* (111) face of TiN with NH filling all positions of the missing next nitrogen layer, surface N atom (bonded to 2 H and 3 Ti; donating an H bond to Cl, donating an H bond to N; 0.2 Å above the adsorbate-free surface's top heavy atom) beside intact adsorbed AlCl3, at a coverage of 1.08/nm²: r²SCAN+rVV10 (remark: an idealized termination; a bond of the surface opens) d_min(N–H) 1.02 Å, max. N-H bond distance 1.03 Å, d_min(N–Ti) 2.12 Å, max. N-Ti bond distance 2.26 Å, d(H···N) of the donated H-bond 2.28 Å, d(H···Cl) of the donated H-bond 2.30 Å